DFT results

Task: estimate the PBEsol at r2SCAN's lattice result for a boron–vacancy defect pair (B_Al–V_N) in w-aluminum nitride (charge state -1, C1 symmetry).
Answer: average B–N bond length over 2 bonds to the defect B 1.535 Å